Calculated properties

[DFT (PBEsol)] B3N2P in No. 119: bulk modulus = 275 GPa
[DFT (PBEsol)] Sc3HfAl8 in No. 156: bulk modulus = 100 GPa
[PET-OMat-S (machine-learned potential)] Ag2LiSb in No. 194: bulk modulus = 50 GPa
[DFT (PBEsol)] K4ZnBiSb in No. 160: bulk modulus = 13 GPa
[hybrid DFT (HSE06)] Sc3Ni2Zn in No. 123: bulk modulus = 99 GPa
[DFT (PBEsol)] AlScIn2N4 in No. 12: bulk modulus = 200 GPa
[SevenNet-l3i5 (machine-learned potential)] MgZr3 in Pmmn: bulk modulus = 81 GPa
[PET-OMAD-S (machine-learned potential)] ZrMoN in Pmn21: bulk modulus = 215 GPa
[DFT-LDA] Mg3RhCd2 in No. 123: bulk modulus = 76 GPa
[DFT (PBEsol)] La2Co2O3S2 in No. 139 (remark: not the ground state): bulk modulus = 86 GPa
[DFT (PBEsol)] ScGaAl in No. 187: bulk modulus = 91 GPa
[DFT (PBEsol)] SrGeN2 in No. 122: bulk modulus = 116 GPa